reaction Ru(C₂H₅)* + H* → Ru* + C₂H₆* on Ru(101̄1)
functional: rev-vdW-DF2
remark: this method puts whole depositions too far uphill
ΔEr (each adsorbed species calculated separately): 0.57 eV